Simulation summary

Q: What does DFT-PBEsol give for SrYF$_{5}$ [P4/mmm, no. 123] (fixed SrLaF$_{5}$ cell)?
A: The electron effective mass m* is 0.54 m_0.

Q: What does DFT-r2SCAN give for Rb$_{4}$AuI$_{2}$Cl [P$\bar{1}$, no. 2]?
A: The electron effective mass m* is 0.80 m_0.

Q: What does DFT-r2SCAN give for ordered Li$_{4}$Sn$_{0.5}$Si$_{0.5}$O$_{4}$ [Amm2, no. 38]?
A: The electron effective mass m* is 0.69 m_0.

Task: estimate the WC result for Rb$_{4}$NaInLi$_{2}$Te$_{4}$ [I$\bar{4}$2m, no. 121].
Answer: electron effective mass m* 0.49 m_0